N on O's site in amorphous InGaZnO4 of low density (5.53 g/cm³), charge +1, as N bonded to an O, with O bonded to In at 2.20 Å, In at 2.32 Å, and N bonded to In at 2.16 Å, In at 2.17 Å, In at 2.25 Å by r²SCAN (remark: a learned potential made the glass) → length of the O–N bond 1.497 angstrom, ω_max of the defect (harmonic, host fixed) 786 cm-1, Bader partial charge on that oxygen -0.88 e, Bader partial charge on that nitrogen -0.85 e
nitrogen-on-oxygen substitutional defect in amorphous indium-gallium-zinc oxide (In:Ga:Zn molar ratio of 1:4:1), charge +1, as N bonded to an O, with O bonded to Ga at 1.94 Å, Ga at 2.24 Å, In at 2.25 Å, and N bonded to Ga at 1.87 Å, Ga at 1.91 Å by r²SCAN (remark: a learned potential made the glass) → length of the O–N bond 1.553 angstrom, ω_max of the defect (harmonic, host fixed) 796 cm-1, Bader partial charge on that oxygen -0.96 e, Bader partial charge on that nitrogen -0.95 e